{"formula": "bare W(110) surface", "case": "pentakis(dimethylamido)tantalum adsorbed on a full inhibitor layer of aniline (bound by aniline → C6H6N* + ½ H2; 2.7 per nm²), surface cell area 1.48 nm²", "xc": "transition-state theory on rev-vdW-DF2//r2SCAN+rVV10", "remark": "not checked against measurements; with estimated vibrations", "kB T² d ln k_des/dT for molecular desorption at 250 °C [eV]": 0.78, "log10 of the rate coefficient for molecular desorption in s⁻¹ at 150 °C": 10.4, "log10 of the rate coefficient for molecular desorption in s⁻¹ at 250 °C": 12.2}
{"formula": "amorphous HfO₂ with 6.7×10¹⁴ OH/cm²", "case": "dimethylbis(methylcyclopentadienyl)hafnium adsorbed on a full inhibitor layer of acetylacetone (enol) (bound by Hacac + OH* → C5H7O2* + H2O; 3.3 per nm²), less one molecule per cell,, surface cell area 1.19 nm²", "xc": "transition-state theory on ωB97M-V//r2SCAN+rVV10", "remark": "not checked against measurements; one patch of a glass that a learned potential made; with estimated vibrations", "kB T² d ln k_des/dT for molecular desorption at 250 °C [eV]": 0.70, "log10 of the rate coefficient for molecular desorption in s⁻¹ at 150 °C": 10.0, "log10 of the rate coefficient for molecular desorption in s⁻¹ at 250 °C": 11.6, "log10 of the rate coefficient for molecular desorption in s⁻¹ at 350 °C": 12.7}
{"formula": "amorphous SiO₂ with 4.1×10¹⁴ OH/cm²", "case": "MoO2Cl2 adsorbed on a full inhibitor layer of benzoic acid (bound by PhCOOH + OH* → C7H5O2* + H2O; 3.4 per nm²), less one molecule per cell,, surface cell area 1.45 nm²", "xc": "transition-state theory on r2SCAN+rVV10", "remark": "not checked against measurements; one patch of a glass that a learned potential made; the slab has a lower form; with estimated vibrations", "kB T² d ln k_des/dT for molecular desorption at 400 °C [eV]": 0.92}
{"formula": "clean (100) surface of TiN", "case": "MoO2Cl2 adsorbed on a full inhibitor layer of 1,2-ethanedithiol (bound by ethanedithiol → C2H5S2* + ½ H2; 3.4 per nm²), less one molecule per cell,, surface cell area 1.78 nm²", "xc": "transition-state theory on rev-vdW-DF2//r2SCAN+rVV10", "remark": "not checked against measurements; the reference layer relaxed to a lower form; with estimated vibrations", "kB T² d ln k_des/dT for molecular desorption at 400 °C [eV]": 2.49, "log10 of the rate coefficient for molecular desorption in s⁻¹ at 250 °C": -4.9, "log10 of the rate coefficient for molecular desorption in s⁻¹ at 400 °C": 0.5, "log10 of the rate coefficient for molecular desorption in s⁻¹ at 550 °C": 3.9}